formula; symmetry; case; functional; remark; result
H/Ge(110); -; reaction SiH3(g) + H* → SiH4(g) (abstraction by a radical) at a surface Ge atom, surface cell area 1.36 nm²; HSE06-D3(BJ)//r2SCAN+rVV10 with a CCSD(T) cluster correction; "r2SCAN+rVV10 missed its lab check on barriers; no saddle was found; the barrier from the intact adsorbed state is unknown"; max(Ej − Ei) over all states i and later states j of the reaction path, including the desorbed state 0.19 eV
the gas-phase dissociative electron attachment e⁻ + VO(OH) → VO + OH⁻; -; -; PBE0-D3(BJ)//ωB97X-D3(BJ); not checked against measurements; Eth (thermochemical, 0 K) 2.68 eV
gas-phase dissociation Co(O)H2⁺ (rearranged) → Co(O)H⁺ (rearranged) + H; -; -; ωB97M-V//ωB97X-D3(BJ); "not checked against measurements; unsure, as CCSD(T) disagrees; the double hybrid and the other functionals disagree"; ΔE_diss(0 K) 3.71 eV
amorphous HfO₂ with 6.7 OH per 100 Å² of surface; -; "HfCl4 adsorbed on a full inhibitor layer of trimethoxy(phenyl)silane (bound by SiPh(OMe)3 + H* → SiC8H11O2* + CH4O; 2.5 per nm²), 1.19 nm² supercell, gas pressure 10 Pa"; transition-state theory on ωB97M-V//r2SCAN+rVV10; "not checked against measurements; one patch of a glass that a learned potential made; with estimated vibrations"; log₁₀ of the equilibrium fractional surface coverage of the undissociated molecule at 250 °C, reactions excluded -3.7
SiH₃CH₃* → SiH₂CH₃* + H* on the Si-terminated Mo₃Si(110) surface; -; -; harmonic transition-state theory on r2SCAN+rVV10//rev-vdW-DF2; the same calculation in rev-vdW-DF2 missed its lab check on barriers; "decadic logarithm of the forward rate coefficient in s⁻¹ at 200 °C 10.6; decadic logarithm of the forward rate coefficient in s⁻¹ at 300 °C 11.0; decadic logarithm of the forward rate coefficient in s⁻¹ at 400 °C 11.3; log₁₀(k_−1/s⁻¹), reverse step, per site with θ = 1 for each reacting adsorbate, T = 300 °C 10.2; log10 γ at 300 °C, γ = reaction probability per gas-surface collision 0.0"
gaseous Fe(CO)3(PH3)⁺; -; doublet, cation of: tricarbonyl(phosphine)iron; ωB97X-D3(BJ); a ground state's spin is unsure; "shortest distance from the central iron atom to a ligand carbon atom 1.864 Å; maximum Fe–C distance (central atom to ligand) 1.876 Å; distance between the iron and phosphorus atoms 2.297 Å; smallest C–Fe–C valence angle 91 deg; widest C–Fe–C angle 178 deg; min ∠C-Fe-P 89 deg"
amorphous SiO₂ with 4.1 OH per 100 Å² of surface; -; "bis(ethylcyclopentadienyl)ruthenium adsorbed on a full inhibitor layer of acetylacetone (enol) (bound by Hacac → C5H7O2* + H*; 0.7 per nm²), 1.45 nm² supercell, gas pressure 10 Pa"; transition-state theory on optB88-vdW//r2SCAN+rVV10; "not checked against measurements; one patch of a glass that a learned potential made; the slab has a lower form; with estimated vibrations"; log₁₀ of the equilibrium fractional surface coverage of the undissociated molecule at 250 °C, reactions excluded -2.2
an isolated pair of neutral Ti and Rb atoms; -; lowest electronic state found, classical scattering by the repulsive part of the potential, by centre-of-mass energy; scalar-relativistic LDA; not checked against measurements; "diffusion cross section at 100 eV 4.15 Å²; diffusion cross section at 300 eV 2.49 Å²; diffusion cross section at 1000 eV 1.27 Å²; diffusion cross section at 3000 eV 0.614 Å²"
wurtzite AlN with Ca on 8.33% of the cation sites and Hf on 8.33% of the cation sites; -; (0001) film at -3% biaxial strain, one quasi-random Al40Ca4Hf4N48 cell, single domain; r2SCAN+rVV10; not checked against measurements; "piezoelectric coefficient e33 1.06 C/m²; piezoelectric coefficient e31 -0.75 C/m²; piezoelectric coefficient e15 -0.59 C/m²; effective piezoelectric stress coefficient e31,f of a clamped film -1.11 C/m²"
gas-phase dissociation BCl2(OtBu)⁺ → BCl(OtBu)⁺ + Cl; -; -; ωB97M-V//ωB97X-D3(BJ); not checked against measurements; ΔE_diss(0 K) 0.98 eV
Mo; Im3̄m; Ir solute substituting for Mo at the screw dislocation with Burgers vector 1/2⟨111⟩, b = 1/2⟨111⟩, line direction ⟨111⟩, defect spacing of 8.1 Å along the line; RPBE on PBEsol geometries; the same calculation in r2SCAN missed its lab check in other metals; defect–dislocation interaction energy, with attraction counted as positive 0.78 eV
NbN; Fm-3m; in tension along [111], other stresses relaxed; RPBE; in r2SCAN the structure is unstable, or nearly so, even before it's strained; "tensile stress (true) at 30% extension 64.8 GPa; tensile stress (true) at 32.5% extension 70.2 GPa; tensile stress (true) at 35% extension 75.2 GPa; tensile stress (true) at 37.5% extension 79.6 GPa; tensile stress (true) at 40% extension 83.3 GPa; tensile stress (true) at 42.5% extension 86.2 GPa"